Simulation summary

Crystal, Symmetry, lab value, Theory, Remark, Formation energy per atom [eV atom⁻¹]
BaGa5, P6/mmm, -, MACE-MPA-0 (machine-learned potential), -, -0.30
ScFeBC, P4mm, -, DFT (PBEsol), -, -0.25
Pb3SnTi2O9, Pmm2, -, DFT (r2SCAN), -, -2.22
Mn2PBr, P3m1, -, DFT (PBEsol), not the ground state, 0.04
zinc metasilicate, Cm, "ZnSiO3 (phase not stated): formation enthalpy -1260 kJ/mol, or -2.612 eV/atom (298 K)", DFT (PBE), doubtful: it includes the strain energy of another functional's geometry, -1.92
CoPtGeSi, P21, -, DFT (PBE), -, -0.29
Ge2Ga2Te5, P-3m1, -, MS2, doubtful: it includes the strain energy of another functional's geometry, -0.13
MgZn3O4, P3m1, -, WC, doubtful: it includes the strain energy of another functional's geometry, -1.91